Within PET-OMat-S (machine-learned potential), stishovite (SiO2) (P42/mnm) is found to have an E − E(P3121) of 185.7 meV/atom.